α-cristobalite SiO2(101) with a single-silanol density of 4.9 nm⁻², gain peak (mostly the bend of OH bonded to Hf and Si) in the infrared difference spectrum (after less before, reacting groups only, field normal to the surface, 20 cm-1 line width) of the step O-HfBr3* + H → O-HfBr2* + HBr (earlier: HfBr4 binds at O-H and loses Br as HBr), slab model with a cell area of 1.6 nm² by r2SCAN+rVV10 (remark: such values missed their lab check in r2SCAN+rVV10; the product may have lower forms) -> band position (harmonic approximation) 1112 cm^-1